DFT results

Formula, System, Theory, "Closest H···Ru contact, H of the molecule to Ru of the surface [Å]", Height of the precursor Ru atom above the topmost heavy atom of the undisturbed layer [Å], q_Bader of the adsorbed molecule [e]
bare Ru(0001) surface, "(1-ethyl-1,4-cyclohexadiene)(ethylbenzene)ruthenium adsorbed on a full inhibitor layer of acetylacetone (enol) (bound by Hacac → C5H7O2* + ½ H2; 2.5 per nm²), less one molecule per cell,, cell footprint 1.57 nm²", r²SCAN+rVV10, 2.56, 2.4, 0.02